{"formula": "SnSi7Ge8", "sg": "P-42m, No. 111", "case": "neutral Si monovacancy (site 2 of 4), simulation box of 32 atoms", "xc": "HSE06", "theoretical energy of the lowest unoccupied state relative to the highest occupied state [eV]": 0.000}
{"formula": "Ga3PAs2", "sg": "C222_1, No. 20", "xc": "PET-MAD-S 1.6 (machine-learned potential)", "ΔHf [eV per atom]": -0.5}
{"formula": "La2NiZnO6", "sg": "C2/m", "case": "neutral La vacancy, 40-atom cell", "xc": "LDA", "remark": "doubtful", "cell spin magnetic moment [μ_B]": 2.907}
{"formula": "(110)-oriented Ti2NbPd surface", "sg": "P4/mmm, No. 123", "case": "thickness t = 9.0 Å", "xc": "SOGGA", "work function Φ [eV]": 4.2}
{"formula": "YCuW2O8", "sg": "P2/c, No. 13", "case": "Ti incorporated on the Y sublattice, 1 of 4 replaced", "xc": "HISS", "theoretical widest gap in the density of states around EF [eV]": 2.931, "theoretical energy of the lowest unoccupied state relative to the highest occupied state [eV]": 2.931, "cell spin magnetic moment [μ_B]": 1, "highest spin magnetic moment among all atomic sites [μ_B]": 0.789}
{"formula": "BaPt2Ga2", "sg": "P4/nmm, No. 129", "xc": "r²SCAN", "theoretical band gap [eV]": 0.0}
{"formula": "Ru2Co5", "case": "(0001)-cut slab, roughly 14 Å in thickness, a {111} face of the cubic parent, outermost ruthenium substituted with copper", "xc": "HSE06", "work function Φ [eV]": 4.4}
{"formula": "(100)-oriented IrZn8 surface", "sg": "I4/mmm, No. 139", "case": "thickness t = 8.1 Å", "xc": "r²SCAN", "N(E) within ~0.2 eV of EF [states/eV per atom]": 0.302}
{"formula": "La3Sn4Bi", "sg": "I4/mcm", "case": "neutral Bi vacancy, 32-atom cell", "xc": "PBEsol", "N(E) within ~0.4 eV of EF [states/eV per atom]": 0.611}
{"formula": "Ir2Rh", "sg": "Immm", "case": "(001) surface, 8.1 Å film", "xc": "HISS", "theoretical band gap [eV]": 0.0}
{"formula": "CdHgZn3Se5", "sg": "Imm2, No. 44", "xc": "HSE03", "theoretical band gap [eV]": 1.4}
{"formula": "Ga2Al3PAs4", "sg": "Imm2, No. 44", "xc": "PET-MAD-S 1.6 (machine-learned potential)", "mean atomic volume [A^3/atom]": 22}
{"formula": "Ga2NAs", "sg": "R3m, No. 160", "case": "neutral Ga on the As site, 28-atom supercell, elemental reference states", "xc": "LDA", "remark": "doubtful: it includes the strain energy of another functional's geometry", "energy of formation [eV]": 1.0}
{"formula": "ScCuSSe", "sg": "C2/m, No. 12", "xc": "r2SCAN+D3(BJ)", "mean atomic volume [A^3/atom]": 19}
{"formula": "(11-20)-oriented ZrPtGe surface", "sg": "P6_3mc, No. 186", "case": "thickness t = 4.3 Å", "xc": "optPBE-vdW", "N(E) within ~0.2 eV of EF [states/eV per atom]": 0.523}
{"formula": "Zn6S5Se", "sg": "R3, No. 146", "xc": "PBEsol", "ΔHf [eV per atom]": -0.8}
{"formula": "MgCd2Zn4S7", "sg": "Cm, No. 8", "xc": "HSE06", "theoretical widest gap in the density of states around EF [eV]": 2.916, "theoretical energy of the lowest unoccupied state relative to the highest occupied state [eV]": 2.916}
{"formula": "In8Sn3", "sg": "C2/m", "case": "(100) surface, 5.1 Å film", "xc": "HSE12", "N(E) within ~0.2 eV of EF [states/eV per atom]": 0.431}
{"formula": "rock-salt ZrN", "sg": "Fm-3m", "case": "(001) surface, 9.1 Å film", "xc": "optB86b-vdW", "work function Φ [eV]": 2.4, "experiment": "ZrN (Fm-3m): work function 3.9 eV"}
{"formula": "SrLa2HfO6", "sg": "R3, No. 146", "case": "S incorporated on the O sublattice (next to 1 Hf, 2 La and 1 Sr), 1 of 18 replaced", "xc": "r²SCAN", "energy of substitution [eV]": 3.0}
{"formula": "KO2Cl", "sg": "Cmcm", "case": "Se substituting for Cl, 1 in 8", "xc": "HSE06", "energy of substitution [eV]": -1.8}
{"formula": "(110)-oriented MoFe2Pt3 surface", "sg": "P4/mmm, No. 123", "case": "thickness t = 5.7 Å", "xc": "PBEsol", "work function Φ [eV]": 5.0}
{"formula": "Ti3IrO", "sg": "Cmcm", "case": "Pb substituting for Ir, 1 in 6", "xc": "HSE06", "energy of substitution [eV]": 3.3}
{"formula": "ScCuGe", "sg": "P-62m, No. 189", "xc": "HISS", "N(E) within ~0.4 eV of EF [states/eV per atom]": 0.106}
{"formula": "stillwellite-type lead borophosphate", "case": "neutral native P interstitial, simulation box of 24 atoms", "xc": "r2SCAN+rVV10", "cell spin magnetic moment [μ_B]": 1, "highest spin magnetic moment among all atomic sites [μ_B]": 0.144}
{"formula": "Sr2Pb4TeSe5", "sg": "C2, No. 5", "xc": "GLLB-SC", "theoretical band gap [eV]": 2.3}
{"formula": "Pd8CdAu7Bi2", "sg": "Cm, No. 8", "xc": "HSE06", "remark": "doubtful: it includes the strain energy of another functional's geometry", "Pd4Au4Bi–Pd4Cd4Bi mixing energy (I4/mmm endmembers as reference) [meV atom⁻¹]": -16.44}
{"formula": "Li2BaSiTe4", "sg": "I-42m", "xc": "HSEsol", "theoretical minimum direct band gap [eV]": 1.345, "direction-averaged hole mass mh (harmonic mean) [m_e]": 0.495}
{"formula": "Au2Ga2Sn", "sg": "P63/mmc", "case": "Si substituting for Ga, 1 in 12", "xc": "r²SCAN", "N(E) within ~0.4 eV of EF [states/eV per atom]": 0.302}
{"formula": "Ni5GaSe2", "sg": "I4/mmm, No. 139", "case": "nanosheet, N = 2 layers", "xc": "HISS", "work function Φ [eV]": 5.2}
{"formula": "Fe5Al8", "sg": "I-43m, No. 217", "case": "Ga incorporated on the Al sublattice (12-fold site), 1 of 16 replaced", "xc": "r²SCAN", "N(E) within ~0.4 eV of EF [states/eV per atom]": 0.359, "electron spin polarization in an energy window around EF [%]": -31.26, "cell spin magnetic moment [μ_B]": 16.59, "highest spin magnetic moment among all atomic sites [μ_B]": 2.243}
{"formula": "K2MnF5 (potassium pentafluoromanganate(III))", "sg": "P4/mmm, No. 123", "xc": "HSE06", "remark": "not the ground state", "mass per unit volume [g/cc]": 2.661, "mean NN distance [Å]": 2.154, "a-axis length [Å]": 5.882, "cell length c [Å]": 4.115, "mean bond length at the K site for 10-fold coordination [Å]": 2.935, "experiment": "K2MnF5 (phase not stated): density 2.985 g/cm³ (298 K)"}